Computed values

RPBE run on Bi_3/(2×1)-O/Mo(110) (θ_O = 0.5 ML, O at 3-fold hollow sites), most stable structure located, not reacted with the substrate (remark: the same calculation in r2SCAN+rVV10 missed its lab check) finished: E_b = [n E_adatom/slab − E_cluster/slab − (n − 1) E_slab]/n = -0.05 eV, energy cost of splitting off one atom as an isolated adatom = -0.10 eV, E_bind per atom, free-atom reference (positive = stable) = 2.19 eV
r²SCAN+rVV10 run on Al_6 adsorbed on C54-phase TiSi2(001), clean surface, most stable structure located, not reacted with the substrate (remark: this method missed its lab check; a larger cell may hold a lower, longer shape; rests on an intact structure that is metastable against reacting with the surface; the thin slab distorts; the surface is metastable, as it has a lower form) finished: E_b = [n E_adatom/slab − E_cluster/slab − (n − 1) E_slab]/n = 0.44 eV, energy cost of splitting off one atom as an isolated adatom = 0.51 eV